r2SCAN+rVV10 run on free-standing (011) slab of polar orthorhombic (Pca21) HfO2 with 8 cation layers, bulk P ∥ c, 1 × [substitutional N_O on the +P face, H⁺(ads) on the −P face] per 37 Å² cell (remark: not checked against measurements) finished: cation layer 1–2 spacing (numbering from the +P face) = 1.272 Å, cation layer 2–3 spacing (numbering from the +P face) = 2.001 Å, cation layer 3–4 spacing (numbering from the +P face) = 1.716 Å, cation layer 4–5 spacing (numbering from the +P face) = 1.824 Å, cation layer 5–6 spacing (numbering from the +P face) = 1.738 Å, cation layer 6–7 spacing (numbering from the +P face) = 1.861 Å
r2SCAN+rVV10 run on slab model of the monoclinic ZrO2 (-111) surface (P21/c, free-standing, 5 cation layers), HF uptake: 4 per 44 Å² per face (remark: not checked against measurements) finished: distance between cation planes 1 and 2, counting inward from the surface (average of top and bottom faces) = 3.188 Å, distance between cation planes 2 and 3, counting inward from the surface (average of top and bottom faces) = 3.177 Å